RhCa (Cmcm, no. 63)
functional: DFT-r2SCAN
resistivity times mean free path along worst axis: 161 ×10⁻¹⁶ Ω m²

Ir3Co3Nb2 (Pmmm, no. 47)
functional: DFT-r2SCAN
nearest neighbours (Co–Ir): 2.61 Å
nearest neighbours (Nb–Co): 2.61 Å